zirconium niobium oxide (ZrNbO<sub>4</sub>) (P-4m2, No. 115) was studied in GGA-PBE, where its DOS near E<sub>F</sub> (about ±0.2 eV) equals 0.644 states/eV per atom.